Computed values

* amorphous InGaZnO4, O atom (bonded to 4 Zn; 3.13 Å from the defect) at an O vacancy (charge 0; the missing O was bonded to 1 In, 1 Ga and 1 Zn; nearest metals Ga at 1.7 Å, Zn at 1.8 Å, In at 2.4 Å, Zn at 3.2 Å and In at 3.4 Å): LAK on r2SCAN geometries (remark: such values missed their lab check; a learned potential made the glass) C_Q(¹⁷O) -1.66 MHz